Computed values

Formula & Space group & Case & Method & Remark & Result \\
\hline
Sr5Ga5Bi & P-6m2 & neutral vacancy on the strontium sublattice (5-fold site), pure-element reservoirs, 33-atom supercell & PET-MAD-S 1.6 (machine-learned potential) & - & formation enthalpy 1.60 eV \\
HfWN & P3m1 & neutral W-on-Hf antisite, 27-atom cell, from the pure elements & vdW-DF3-opt1 & doubtful: it includes the strain energy of another functional's geometry & formation enthalpy 2.45 eV \\
Ag3Cu7 & Pmmm & (110) surface, 8.1 Å film & HSE12s & - & theoretical bandgap energy 0.00 eV \\
Ga6AlP3As4 & Cm & substitutional titanium on the gallium site (site 3 of 6), substitution level 1/18 & r2SCAN & - & lattice parameter a 6.833 angstrom; length of lattice vector b 3.946 angstrom; c-axis length 22.75 angstrom; doped-site bond distance d_avg, averaged over the 4 nearest neighbours 2.481 angstrom; change in average atomic volume 0.589 % \\